Calculations on AuMoZr2 [P4/mmm, no. 123] with PET-MAD-S 1.6 (machine-learned potential) yield a bulk modulus of 120 GPa.
Calculations on TaHfB4 [P6/mmm, no. 191] with r²SCAN yield a bulk modulus of 289 GPa.
With MACE-MPA-0 (machine-learned potential), we obtain for Nb5TaTe6 [P-62m, no. 189] (remark: doubtful: it relaxed to a cell whose proportions differ from the given one's by over 8%) a bulk modulus of 141 GPa.
Calculations on GaCa2AgTe4 [I-42m, no. 121] with MACE-MPA-0 (machine-learned potential) yield a bulk modulus of 30 GPa.